First-principles data

LaOs2Si2 (space group I4/mmm, tetragonal), (100) face, 4.2 Å film; GGA-PBEsol; specific surface energy: 2.27 J/m^2